- tetragonal Ti2Pt2SiGe in P-4m2, #115, -2.4% uniaxial strain along [100]: PBE average volume per atom 17 Å³/atom
- orthorhombic WO3 in Cmcm, #63, +1.2% uniaxial strain along [001]: r2SCAN electron band mass 0.36 m_e [measured: unstrained WO3 (P21/c): electron mass 0.9 m_e (298 K, approximate value)]